With LAK on r2SCAN geometries, we obtain for an H atom (neighbours Ga at 1.56 Å (which has 3 O); nearest O at 2.70 and 2.84 Å) at an O vacancy holding one H (charge 0; as H on metal; the missing O was bonded to 2 In and 1 Ga; nearest metals Ga at 1.7 Å, In at 2.7 Å, Zn at 3.3 Å, Ga at 3.3 Å and In at 3.4 Å) in low-density amorphous InGaZnO₄ (4.75 g/cm³) (remark: not checked against measurements; a learned potential made the glass) an isotropic hyperfine constant A_iso of ¹H of 3.9 MHz, a smallest-magnitude principal value of the ¹H hyperfine tensor of 2.9 MHz, a principal ¹H hyperfine coupling constant of intermediate magnitude of 3.3 MHz and a ¹H HFCC (largest-magnitude principal component) of 5.4 MHz.